Simulation summary

Formula	Space group	Case	Method	Remark	Result	lab value
NiAl3Ge3	Cmmm	-	r²SCAN	-	D_calc 4.53 g cm⁻³; formation energy ΔEcp relative to the most competing phases 90 meV/atom; crystal binding energy relative to isolated atoms 4.01 eV atom⁻¹; electronic density of states at the Fermi level N(EF) 0.25 per eV per atom	-
MnNi6Ge	Fm-3m	-	r²SCAN	-	cell volume per atom 11.1 A^3/atom	-
YB3O6	C2/c	-	r2SCAN+rVV10	-	D_calc 3.81 g cm⁻³; formation energy ΔEcp relative to the most competing phases 6 meV/atom; crystal binding energy relative to isolated atoms 7.05 eV atom⁻¹	-
La13Ti10OsO42	R3	-	r2SCAN+U	-	compression modulus 168 GPa	-
WFe2CoP2(120) surface	Pmn21	-	r²SCAN	-	vacuum work function 4.62 eV	-
Ba3ScInSb4	Pmn21	-	r²SCAN	-	D_calc 4.94 g cm⁻³; crystal binding energy relative to isolated atoms 3.60 eV atom⁻¹	-
InGaTe3	Cm	-	r2SCAN+rVV10	-	cell volume per atom 33.6 A^3/atom	-
Ca2SnS4	P21/m	-	r2SCAN+rVV10	-	total magnetic moment per atom 0.00 μB per atom	-
Bi	P6/mmm	-	r2SCAN+rVV10	-	total magnetic moment per atom 0.00 μB per atom	-
Be2GeO4	I-42d	-	r²SCAN	-	cell volume per atom 8.7 A^3/atom	-
La2Mo2Te5	C2/m	-	r2SCAN+rVV10	-	D_calc 6.84 g cm⁻³; formation energy ΔEcp relative to the most competing phases 35 meV/atom; crystal binding energy relative to isolated atoms 4.79 eV atom⁻¹; electronic density of states at the Fermi level N(EF) 0.07 per eV per atom	-
ThCo3	R-3m	-	r²SCAN	the magnetic order is undecided	total magnetic moment per atom 0.83 μB per atom	-
GeMoSe5	Pc	-	r2SCAN+rVV10	-	total magnetic moment per atom 0.00 μB per atom	-
Fe5O8	P21/c	-	r2SCAN+U	-	E_form -1.56 eV atom⁻¹	-
Ag4CoS3	P-1	-	r2SCAN+rVV10	-	computed electronic band gap 0.64 eV	-
Ga8C	P21	-	r²SCAN	-	total magnetic moment per atom 0.00 μB per atom	-
CuTaF8	P2/c	-	r2SCAN+rVV10	-	cell volume per atom 12.6 A^3/atom	-
Mn4Os2Zn2C	P4/mmm	-	r²SCAN	-	computed electronic band gap 0.00 eV	-
Cu2IrO5	C2/c	-	r²SCAN	-	cell volume per atom 9.9 A^3/atom	-
SrMo2O4	P4/mbm	-	r²SCAN	the magnetic order is undecided	total magnetic moment per atom 0.00 μB per atom	-
B20 CoSi	P213	(210) surface, no spin	r²SCAN	-	γ_surf 2.27 J m⁻²	-
Sc2BiTe	P63/mmc	-	the RPA on the volume (on r2SCAN's orbitals)	-	RPA atomic volume 26.06 A^3/atom	-
SiO2	C2	-	HSE	-	computed electronic band gap 7.71 eV	SiO2 (phase not stated): band gap = 9.0 eV (300 K)
Cu2ReCl6	P-3	-	r2SCAN+rVV10	-	compression modulus 22 GPa	-